{"formula": "gaseous Pt(NH2)(acac)⁻", "case": "anion of: (acetylacetonato)(amido)platinum", "xc": "ωB97M-V//ωB97X-D3(BJ)", "ground-state spin multiplicity": 2}
{"formula": "gaseous MnCp(CO)(N2)⁻", "case": "anion of: carbonyl(cyclopentadienyl)(dinitrogen)manganese", "xc": "ωB97M-V//ωB97X-D3(BJ)", "remark": "spin-contaminated", "ground-state spin multiplicity": 2}
{"formula": "gaseous Ru(CH3N(CH3)NH)F4", "xc": "ωB97M-V//ωB97X-D3(BJ)", "remark": "spin-contaminated; a ground state's spin is unsure", "ground-state spin multiplicity": 2}
{"formula": "gaseous CuF(hfac)⁻", "case": "anion of: fluoro(hexafluoroacetylacetonato)copper", "xc": "ωB97M-V//ωB97X-D3(BJ)", "ground-state spin multiplicity": 1}